compound; space group; case; observed; functional; remark; result
Si₂H₆ on hydroxylated h-La₂O₃(0001) (10.0 OH/nm²); -; adsorbed without dissociation, 0.83/nm²; -; r²SCAN+rVV10; "one of several forms of this termination; the surface is metastable, as it has a lower form"; "closest bonding distance of adsorbate H to surface La 2.86 Å; largest change in Si–H bond distance upon adsorption 0.007 Å; largest change in Si-Si bond length on adsorption 0.000 Å"
hydrogen interstitial (H_i) in a-In-Ga-Zn-O with In:Ga:Zn = 1:2:1; -; average of (1 In, 2 Ga, 1 Zn)-coordinated O sites; -; r2SCAN meta-GGA; "a learned potential made the glass; not checked against measurements"; ΔE_site relative to the average oxygen site (charge +1) 0.16 eV
OH/H-terminated Si(100)-(2×1), one OH and one H per dimer, with the OH groups all on one side of the row; -; periodic surface cell, 1.18 nm² in area; -; HSE06//r²SCAN+rVV10; -; "VBM of the upper half of the slab vs. vacuum -5.19 eV; lowest unoccupied state in the upper half of the slab, referenced to the vacuum level -3.41 eV"
α-AlF₃(011̄2), five-coordinated site; -; reaction Al* + 3 F* + SiBr4(g) → Al vacancy + AlF2Br(g) + SiFBr3(g) at a top Al atom (originally bonded to 5 F), periodic surface cell, 1.92 nm² in area; -; rev-vdW-DF2//r²SCAN+rVV10; r2SCAN+rVV10 missed its lab check on which materials etch; energy change of the overall reaction per etched atom 4.52 eV
reaction RuOF4(g) + 1/2 chd(g) → Ru(s) + 1/3 C6H6(g) + CF2O(g) + 2 HF(g); -; chd: 1,3-cyclohexadiene; -; ωB97M-V with measured sublimation enthalpies; this method missed its lab check; 298 K reaction enthalpy -5.07 eV
VSi2; P6222; (10-11) surface, outer planes as cut: Si/Si2/Si/VSi at depths of 0.0/0.6/1.2/1.7 Å; VSi2 (P6222): work function 3.2 eV (298 K); rev-vdW-DF2; not checked against measurements; E_vac − EF 5.14 eV
freestanding ZrO₂ membrane with (100) faces and 8 cation layers, derived from the tetragonal P42/nmc polymorph; -; planes indexed in a 3.6 Å × 3.6 Å × 5.2 Å cell, peroxide-type O adatom coverage of 1 per 37 Å² cell on each face; -; one-shot HSE06 on r²SCAN+rVV10 orbitals and geometries; "not checked against measurements; it may have no barrier to the lower form; only metastable; the k-mesh can miss a band edge"; "ionisation energy (mean of both faces) 7.10 eV; depth of the conduction band minimum below the vacuum level, averaged over both faces 2.16 eV; calculated energy band gap (counting any surface states) 4.94 eV"
Si2N2O; Cmc21; vacancy of O, charge -1, spin 1/2, about C1 symmetry, nucleus: O with 2 Si at 1.63 Å, 3.64 Å from the atom with the most spin; -; r²SCAN on HSE06 geometries; in a test radical the isotropic part was over 25% off the all-electron value; "¹⁷O A_iso -9.88 MHz; anisotropic ¹⁷O hyperfine coupling constant b (A∥ = a + 2b) -3.89 MHz"